r2SCAN gives C trapped at a vacancy of Ni in NiAl [Pm-3m] (C next to 1 Ni and 4 Al) a vibrational energy ħω of C in the fixed host (lowest of three modes) of 51 meV, a vibrational energy ħω of C in the fixed host (middle of three modes) of 76 meV and a vibrational energy ħω of C in the fixed host (highest of three modes) of 76 meV.

ωB97X-D3(BJ) predicts that the pre-reactive complex in the gas-phase insertion reaction of ZrCl4 with SiF2 to give Zr(SiClF2)Cl3 (singlet) has an entropy at 298 K and 1 bar relative to the separated reactants of -144.7 J/(mol K), a Zr-F distance (additional bond between the two reactants) of 2.25 Å, a Zr-F Mayer bond order (additional bond between the two reactants) of 0.27 and a total Hirshfeld charge on the first reactant's atoms of 0.01 e.